First-principles data

| formula | symmetry | theory | atomic volume [Å³/atom] |
|---|---|---|---|
| orthorhombic Zn<sub>2</sub>CdS<sub>2</sub>Se | Cmc2<sub>1</sub> | HSE06 | 22.7 |
| rhombohedral yttrium oxide (Y<sub>3</sub>O) | R-3c | r2SCAN | 23.3 |
| Cd2SeTe | Pmmn | HSE06 | 25.8 |
| tetragonal copper niobium antimonide (CuNb<sub>2</sub>Sb<sub>3</sub>) | P-4m2 | vdW-DF2 | 22.5 |